DFT results

NiS6F2 (C2/m) / HSE06 hybrid DFT (remark: not the ground state) / net magnetization: 0.22 Bohr magnetons per atom
InRh5Ta4 (P4/mmm), (1 0 1) face, 8.5 Å thin film / r²SCAN+SOC / vacuum work function: 4.15 eV
WCa2O5 (C2) / r2SCAN meta-GGA / formation energy per atom: -2.93 eV/atom
ordered Cd0.5Zn0.5Te (R3m), substitutional Al impurity at the Zn site (AlZn), substituted fraction x = 1/7 / DFT (PBEsol) (remark: doubtful) / substitutional energy: 0.76 eV